{"formula": "Rh-on-Rh(111) thermal ALD (Rh(C5H4Et)(cod) → NH₃)", "case": "doses: 10 Pa for 2 s then 100 Pa for 10 s, with 5 s purges, cod: 1,5-cyclooctadiene", "xc": "a mean-field microkinetic model on RPBE//rev-vdW-DF2 (worse than guessing on published processes)", "remark": "this model missed its lab check; the model has no sink for the precursor's carbon, so any that stays limits growth; no growth of Rh; that may be false, as this functional puts deposition too far uphill", "net Rh growth per cycle (100 °C) [atoms/nm²]": 0.00, "net Rh growth per cycle (200 °C) [atoms/nm²]": 0.00, "net Rh growth per cycle (300 °C) [atoms/nm²]": 0.00, "net Rh growth per cycle (400 °C) [atoms/nm²]": 0.00}
{"formula": "thermal ALD of RhSi on silicon-terminated RhSi(011) (MnP structure type, b < a < c) with RhF₆ as the precursor followed by SiH₃CH₃ as the co-reactant", "case": "doses: 10 Pa for 2 s then 100 Pa for 10 s, with 5 s purges", "xc": "a mean-field microkinetic model on RPBE//rev-vdW-DF2 (worse than guessing on published processes)", "remark": "this model missed its lab check; some by-products' volatility is assumed; saturation is unsure, as dense layers rebuild the surface; self-limited growth; the amount may depend on the film's assumed reach", "net Rh growth per cycle (200 °C) [atoms/nm²]": 4.8, "net Si growth per cycle (200 °C) [atoms/nm²]": 4.0, "net Rh growth per cycle (300 °C) [atoms/nm²]": 5.5, "net Si growth per cycle (300 °C) [atoms/nm²]": 5.7}